[r²SCAN] FeY2Ge4 [#38]: rigidity modulus = 49 GPa, Young's modulus = 122 GPa
[PBEsol] IrHf2N2 [#139]: rigidity modulus = 151 GPa, Young's modulus = 386 GPa
[r2SCAN+rVV10] Zr2MoPd [Fm-3m]: rigidity modulus = 67 GPa, Young's modulus = 176 GPa
[r2SCAN+rVV10] Pd5Co3 [#123]: rigidity modulus = 72 GPa, Young's modulus = 193 GPa
[r²SCAN] RhCaH2 [#123]: rigidity modulus = 43 GPa, Young's modulus = 112 GPa
[r²SCAN] MgZr2N3 [C2/m]: rigidity modulus = 154 GPa, Young's modulus = 375 GPa
[r2SCAN+rVV10] Aurivillius-phase strontium bismuth tantalate [#36]: rigidity modulus = 69 GPa, Young's modulus = 162 GPa
[r²SCAN] AlFe14V [#221]: rigidity modulus = 74 GPa, Young's modulus = 194 GPa
[r2SCAN+rVV10] Sr2BaI6 [#15]: rigidity modulus = 6 GPa, Young's modulus = 16 GPa
[r2SCAN+D4] BiSiTe3 [P-31m]: rigidity modulus = 12 GPa, Young's modulus = 29 GPa
[r2SCAN+rVV10] Bi3InS6 [P21/m]: rigidity modulus = 16 GPa, Young's modulus = 42 GPa
[r2SCAN+U] Cr(BF4)F [C2/c]: rigidity modulus = 7 GPa, Young's modulus = 17 GPa
[r²SCAN] strontium selenogallate [#66]: rigidity modulus = 21 GPa, Young's modulus = 51 GPa
[r2SCAN+U] TiMn7Na32O32 [#1]: rigidity modulus = 29 GPa, Young's modulus = 74 GPa
[r²SCAN] Ga3Y2Si [#25]: rigidity modulus = 66 GPa, Young's modulus = 159 GPa
[r²SCAN] IrNiSi2 [#26]: rigidity modulus = 92 GPa, Young's modulus = 239 GPa